DFT (PBEsol) gives PdPb2 (I4/mcm, #140) (at 0.5 GPa) a relative volume variation of -0.576 %. Tersoff (force field) predicts that ordered Ge0.25Si0.75 (P-4m2, #115) (+3% biaxial strain in the (100) plane) has an E(ε) − E(0) of 21.25 meV per atom and a mean in-plane stress σ∥ (positive = tensile) of 5.261 GPa. MACE-MPA-0 (machine-learned potential) predicts that InAl2N3 (Cm) (-2.4% biaxial strain in the (010) plane) has a volume of 11.8 Å³/atom. DFT (r2SCAN) predicts that VSiC2 (P-4m2, #115) has an E_f of 0.04 eV/atom.